DFT results

- unsupported (001) thin film of brookite-phase TiO2 with 6 cation layers, 5 adsorbed HF per face per 50 Å² surface unit cell, indices based on a 9.2 × 5.4 × 5.1 Å unit cell: r2SCAN+rVV10 (remark: not checked against measurements; these methods wrongly put other TiO2 phases below rutile) energy relative to the bulk rutile (P42/mnm) phase and free HF at 0 K -301.9 meV per cation, energy of the crystal that it was cut from relative to the bulk rutile (P42/mnm) phase -15.8 meV per cation